First-principles data

NbTaV (#74) | r2SCAN+rVV10 | mean atomic volume: 16.8 Å^3/atom
Fe9Ge (#12), at 20 GPa | r2SCAN | mean atomic volume: 10.8 Å^3/atom
ZnCd3As4O14 (#5) | HISS+SOC | mean atomic volume: 13.1 Å^3/atom
In4NP2Sb (#156) | PET-MAD-S 1.6 (machine-learned potential) | mean atomic volume: 24.9 Å^3/atom
Ba2SrLaO4 (#12) | MACE-MPA-0 (machine-learned potential) | mean atomic volume: 19.9 Å^3/atom
MgCdPt2In2 (#115) | HSE06 | mean atomic volume: 21.5 Å^3/atom
GaAl5N6 (P3m1), -1% uniaxial strain along [0001] | r2SCAN | mean atomic volume: 10.5 Å^3/atom
Cs2Sb2SeTe3 (#1) | MACE-MPA-0 (machine-learned potential) | mean atomic volume: 48.4 Å^3/atom
Zn4S2SeTe (#156) | PET-OMat-S+D3(BJ) (machine-learned potential) | mean atomic volume: 22.3 Å^3/atom
Be4Se3O (#215), +1% uniaxial strain along [110] | LDA | mean atomic volume: 13.6 Å^3/atom
Ca2MgSe3 (#164) | r2SCAN | mean atomic volume: 24.2 Å^3/atom
TaMoW6 (#123) | r2SCAN | mean atomic volume: 16.1 Å^3/atom
PdAg2F6 (#162) | WC | mean atomic volume: 14.0 Å^3/atom
Zr8Co2NiPt (#89) | PBEsol | mean atomic volume: 18.2 Å^3/atom
Ti3S3Se2Te (#146), at 1.5 GPa | rVV10 | mean atomic volume: 21.3 Å^3/atom
MgSr2Zn (#225) | HSE06 | mean atomic volume: 34.0 Å^3/atom
Al4As3Bi (#38) | vdW-DF-cx | mean atomic volume: 25.6 Å^3/atom
CsRb2At3 (#164) | MS0 | mean atomic volume: 57.8 Å^3/atom
vanadium diphosphide (#12) | LDA | mean atomic volume: 13.1 Å^3/atom
TiNb3S8 (#12) | r2SCAN+D3(BJ) | mean atomic volume: 19.3 Å^3/atom
CaCuB (#187) | PBEsol | mean atomic volume: 15.6 Å^3/atom
TiVTa2O8 (Imm2) | r2SCAN | mean atomic volume: 11.2 Å^3/atom
HfTa3Nb2C6 (#156) | r2SCAN | mean atomic volume: 11.4 Å^3/atom
TaNiCu (#187) | SG4 | mean atomic volume: 13.0 Å^3/atom